Computed values

- tetragonal Sr2Zn4GeSi3 [P-4m2, #115], +1% isotropic strain within the (001) plane: r²SCAN average volume per atom 19.7 Å³/atom
- tetragonal RuCoCuAl [P4mm, #99], under +1.5% shear between [001] and [110]: MVS net magnetic moment μ 0.55 μB per atom
- trigonal CsLiHgF6 [P-31c, #163]: vdW-DF3-opt2 (remark: doubtful: it includes the strain energy of another functional's geometry) total energy with respect to the P312-ordered phase -0.055 meV atom⁻¹
- tetragonal Sc5Sb4Se [I4/m, #87]: PBEsol mean density of states in a window of roughly ±0.2 eV centred on EF 0.278 states/eV per atom, VRH shear modulus G 42.36 GPa, VRH Young's modulus 106.9 GPa, C11 160.6 GPa, C12 42.65 GPa, C13 22.22 GPa
- tetragonal Ag2Cu3 [I4/mmm, #139]: PBEsol E_form 0.08 eV atom⁻¹
- tetragonal Na2AgBiS4 [I-4, #82]: r²SCAN effective mass of electrons 0.34 m0
- tetragonal VNi6Si [P4/mmm, #123]: PBEsol average volume per atom 10.6 Å³/atom
- monoclinic ScAg2InS4 [P2/m, #10]: r²SCAN median optical transition energy 5.180 eV